Simulation summary

DFT (r2SCAN) gives TiAl4 [R-3m] a density of states N(E) averaged over approximately EF ± 0.2 eV of 0.506 states/eV per atom.